{"compound": "neutral Mn atom interacting with a neutral Se atom in vacuum", "system": "b = 0 trajectory on the lowest electronic state found, as a function of relative translational energy", "method": "scalar-relativistic r2SCAN", "remark": "not checked against measurements", "distance of closest approach at 1000 eV [Å]": 0.552, "distance of closest approach at 3000 eV [Å]": 0.3869}
{"compound": "amorphous InGaZnO4 of low density (4.75 g/cm³)", "system": "O atom (bonded to 2 In and 1 Zn; 1.70 Å from the defect) at interstitial H (charge +1; as a hydroxyl; nearest metals Ga at 2.5 Å, Ga at 2.5 Å, Zn at 2.6 Å, In at 2.9 Å and In at 3.2 Å)", "method": "DFT-r2SCAN", "remark": "such values missed their lab check; a learned potential made the glass; the structure isn't a minimum in HSE06", "¹⁷O quadrupole coupling C_Q (eQV_zz/h) [MHz]": -3.40, "ηQ": 0.72}
{"compound": "an adatom of Ge on free-standing monolayer 2H-WSe2", "method": "DFT-HSE06", "remark": "such sites, shapes and spins missed their lab check", "net spin magnetic moment (q = +2) [μB]": 0.0, "d(Ge–Se) to the nearest neighbour at q = +2 [Å]": 2.53, "Ge height above the top atomic layer in charge state +2 [Å]": 1.51, "Ge Bader charge, charge state +2 [e]": 0.86, "net spin magnetic moment (q = +1) [μB]": 1, "d(Ge–Se) to the nearest neighbour at q = +1 [Å]": 2.58}
{"compound": "isolated slab with 6 metal-atom layers built from bulk ferroelectric Pca21 Hf0.5Zr0.5O2 in the (001) orientation", "system": "polar c axis, layer-by-layer Hf/Zr ordering, coverage of 1 H2O on each face with 1 H⁺ relocated from the positive to the negative face, both per 26 Å²", "method": "HSE06 on r2SCAN+rVV10 geometries", "remark": "not checked against measurements", "γ_surf (mean of both faces, relative to the crystal and free H2O at 0 K) [J m-2]": 0.69, "formation energy relative to monoclinic P21/c bulk and gas-phase H2O at 0 K [meV per cation]": 258.5, "energy of the parent bulk crystal relative to the bulk monoclinic (P21/c) phase [meV per cation]": 67.1}